Ti5In (Cmmm) by WC => density of states within about 0.2 eV of the Fermi level 1.398 states/eV per atom
CaNi3Si2 (P6/mmm), (10-10) in-plane biaxial strain of +1% by PBEsol => volume 13.8 Å³/atom
Hf4SnS9Se (P3m1), at 8 GPa by HSE06+D3 => electron effective mass 0.47 m_e
2H-WTe2, at 1 GPa by LAK => onset of strong absorption (10 per μm) 1.530 eV, reflectance at 589 nm 40.89 %, refractive index at 589 nm 4.277, extinction coefficient at 589 nm 1.046, refractive index at 193 nm 1.498, extinction coefficient at 193 nm 2.323
Pb5CdSe3Te3 (P3m1) by EV93 => calculated smallest direct gap 1.024 eV
Ir5Co (Amm2), AFM ↑↓↑↓ by BLYP => density of states within about 0.4 eV of the Fermi level 1.459 states/eV per atom, largest spin moment on one atom 1.501 μB
Mg6MnAs2 (P-62m), under uniaxial strain of -0.75% in the [0001] direction by PBEsol+SOC => magnetic moment 0.40 μB/atom
Ba4Mg4AsP3O2 (Amm2) by PBEsol => volume 22.1 Å³/atom
MnPd6Au2 (C2/m) by MACE-MPA-0 (machine-learned potential) => formation energy -0.15 eV/atom
IrNi3Cu4 (Cmm2) by r2SCAN => density 11.18 g/cm³, mean distance to the nearest neighbour 2.497 Å, lattice constant a 5.087 Å, lattice constant b 7.124 Å, lattice constant c 5.100 Å, mean distance from the Ir site to its 12 nearest neighbours 2.546 Å
Ir2Co8CuNi (C2) by PBEsol => magnetic moment 1.20 μB/atom
MgCdSTe (R3m) by MS1 => electron effective mass 0.19 m_e
RbMgAuTe2 (I-4m2) by PBEsol+D3(BJ) (remark: doubtful: the cell is unstable against strain in DFT) => elastic constant C44 10.34 GPa, Poisson's ratio (Hill average) 0.324, longitudinal speed of sound in a polycrystal 2.878 km/s, transverse speed of sound in a polycrystal 1.470 km/s, elastic Debye temperature 160.9 K
Fe3Ni (P63/mmc), at 8 GPa by vdW-DF-cx => magnetic moment 0.65 μB/atom
In2Se (C2/m), (100) biaxial strain, ε∥ = +2.4%, ε⊥ = 0 by PBEsol => mean distance to the nearest neighbour 2.826 Å, shortest distance from Se to its first shell of neighbours 2.782 Å, longest distance from Se to its first shell of neighbours 2.950 Å
PdPt2SbTe (P21/m), on the lattice of PdPt2AsTe by rMS-RPBEl => calculated band gap 0.00 eV
Mg4Co8Al3Si (Pm-3m), keeping the Mg4Rh8Al3Si lattice by HSE06 (remark: doubtful) => density of states within about 0.4 eV of the Fermi level 0.248 states/eV per atom
Mg2HgZnTe4 (P3m1) by LDA (VWN) => calculated band gap 0.38 eV
TaPt5 (P-62m), keeping the TaAu5 lattice by PBEsol => density of states within about 0.2 eV of the Fermi level 0.866 states/eV per atom
Sc5In2N7 (C2/m), C2/m order with 38% unlike pairs by r²SCAN+rVV10 => hole mass (harmonic mean over directions) 0.890 m_e
Al5PAs2Sb2 (I-4m2) by r2SCAN => hole mass (harmonic mean over directions) 0.251 m_e, shear modulus (Hill average) 40.26 GPa, Young's modulus (Hill average) 101.1 GPa, elastic constant C11 131.0 GPa, elastic constant C12 26.17 GPa
Sn2Zn5S7 (R3m) by HSE06 => calculated band gap 0.27 eV
Zn3In2Se6 (R3), under uniaxial strain of +0.75% in the [11-20] direction by PBEsol => volume 25.1 Å³/atom
C6I6 (P21/c), -2.25% biaxial strain in the (001) plane by TPSSh => calculated smallest direct gap 1.975 eV